Calculated properties

an O vacancy near the interface of Al2SiO5 on GaN(0001), 5.0 Å into the amorphous Al2SiO5 from interface 1, the Ga face, (0001), of GaN against Al2SiO5, at a site bonded to 2 Al + 1 Si; TASK (remark: one site in one model; not converged with the cell's size; a lower structure may be missing; the same calculation in HSE06 missed its lab check); Fermi level position above the GaN VBM where the stable charge state changes between +2 and 0 2.32 eV
•N≡Ga3 dangling bond with an added F, near the interface of SiO2 on polar-face GaN, 1.1 Å from the SiO2/N-face GaN(000-1) interface (interface 2), on the GaN side; HSE06 (remark: one site in one model; a lower structure may be missing; the passivant doesn't stay bonded at the defect; the defect moves or rebonds away from this site; this method missed its lab check); Fermi level position above the GaN VBM where the stable charge state changes between 0 and -2 2.29 eV
C_Ga near the Al2O3/GaN(0001) interface, 1.3 Å from the Al2O3/Ga-face GaN(0001) interface (interface 1), on the GaN side; HSE06 (remark: one site in one model; this method missed its lab check); Fermi level position above the GaN VBM where the stable charge state changes between +1 and 0 2.67 eV